{"compound": "TaFeB", "space_group": "#189", "method": "DFT-HSE06", "calculated VBM–CBM gap [eV]": 0.00}
{"compound": "Mg2Y3CrS8", "space_group": "#166", "system": "neutral Mg vacancy, 28-atom host supercell", "method": "DFT-HSE06", "calculated largest spacing between adjacent energy levels near the Fermi level [eV]": 1.238, "calculated E_gap (HOMO-LUMO) [eV]": 0.000, "net μ_spin per cell [Bohr magnetons]": 4, "largest atomic spin magnetic moment [Bohr magnetons]": 3.062}
{"compound": "La3NiSi3", "space_group": "#44", "system": "(010) surface, t_film = 4.3 Å", "method": "EV93", "work function Φ [eV]": 2.51}
{"compound": "In6GaNAs6", "space_group": "#8", "system": "neutral As vacancy (site 3 of 6), 42-atom host supercell", "method": "mBEEF", "calculated E_gap (HOMO-LUMO) [eV]": 0.000}
{"compound": "SrRh2SiGe", "space_group": "#107", "system": "neutral Si vacancy, pure-element reservoirs, 25-atom supercell", "method": "DFT-PBEsol", "defect formation energy [eV]": 3.42}
{"compound": "RuRh2Pt6", "space_group": "C2/m", "system": "(010) surface, 3.9 Å film", "method": "optPBE-vdW", "work function Φ [eV]": 5.79}
{"compound": "TaV5W6", "space_group": "#71", "system": "(001) surface, t_film = 19.6 Å", "method": "DFT-r2SCAN", "mean density of states in a window of roughly ±0.2 eV centred on E_F [states/eV per atom]": 0.847}
{"compound": "rh-indium oxide", "system": "P replacing In, 1 in every 16 substituted", "method": "DFT-r2SCAN", "calculated largest spacing between adjacent energy levels near the Fermi level [eV]": 1.127, "calculated E_gap (HOMO-LUMO) [eV]": 0.751, "observed": "undoped In2O3 (corundum type, R-3c): band gap = 3.0 eV (approximate)"}